PBEsol gives Sc2GaN3 (P-3m1) (-2.4% uniaxial strain parallel to [11-20]) an elastic strain energy of 6.816 meV per atom and a σ (uniaxial, tension positive) of -8.684 GPa. PBEsol predicts that lanthanum lutetium oxide (P3m1) (+1.5% axial strain along [11-20] at fixed cross-section) has a mean nearest-neighbour distance of 2.260 angstrom, a shortest La–X distance (X in the first shell) of 2.334 angstrom and a d_max from La to its first coordination shell of 2.629 angstrom. PET-MAD-S 1.6 (machine-learned potential) predicts that Cd3ZnSe4 (P3m1) (+4.5% uniaxial strain parallel to [11-20]) has a volume of 27.6 Å³ per atom. PBE gives δ′-dititanium nitride (+1.5% biaxial strain parallel to (001)) a (001) out-of-plane strain of -0.895 %. LDA gives BiSbSe2Te (R3m) (remark: doubtful: the gap is so narrow that the bands may be inverted) a directional harmonic mean hole mass ⟨1/m_h*⟩⁻¹ of 0.089 mₑ. PBE gives PdPtGeSi (Pm) (-2.4% uniaxial strain parallel to [001]) a volume of 15.9 Å³ per atom. MACE-MPA-0 (machine-learned potential) gives Mo2Ru3 (P-3m1) an E_form of 0.15 eV/atom. PBE predicts that CdZn5S6 (Cm) (+0.8% biaxial strain parallel to (100)) has an elastic strain energy of 0.781 meV per atom and an average of the two in-plane principal stresses (tension taken as positive) of 0.909 GPa.